When the (1-10) surface of Ni11Fe2O14 (space group P-1) is calculated with r2SCAN, the surface energy is 1.21 J/m^2.
We ran r²SCAN+rVV10 on a neutral Cd vacancy in K2Cd3Te4 (space group P-3m1) (Cd-rich) and found that its ΔE_f is 2.09 eV.
We ran r²SCAN+U+rVV10 on Fe3Si4O10(OH)2 (space group No. 1) and found that its bulk modulus B_0 is 71 GPa.
When Mg8ZnMo15O32 (space group No. 8) is calculated with r²SCAN+U, the calculated band gap including spin-orbit coupling is 1.05 eV.
When Ba4Pb2Ga3Ta3O18 (space group No. 44) is calculated with r2SCAN, the bulk modulus B_0 is 165 GPa.
When the (0001) face of Ba2P (space group No. 166) is calculated with RPBE, the E_ads(N) from RPBE is -0.26 eV.
We ran r²SCAN+rVV10 on Rb3Mg3CH3Br8 (space group No. 40) and found that its E_f is -1.43 eV/atom.
We ran r²SCAN+rVV10 on ordered MgSe0.75S0.25 (space group No. 65) and found that its E_f is -1.52 eV/atom.
When CaCo7Si3 (space group No. 139) is calculated with r2SCAN, the bulk modulus B_0 is 149 GPa.
We ran r²SCAN+D4 on Au5Bi2Sb4 (space group C2/c) and found that its bulk modulus B_0 is 74 GPa.
We ran r²SCAN+U+rVV10 on LiVF6 (space group No. 163) and found that its bulk modulus B_0 is 18 GPa.
When CsTh2Te3 (space group No. 194) is calculated with r2SCAN, the D_calc is 6.98 g/cm3, the energy above the lowest-energy combination of other phases is 61 meV per atom, the E_coh is 4.54 eV/atom and the DOS at the Fermi level is 0.63 per eV per atom.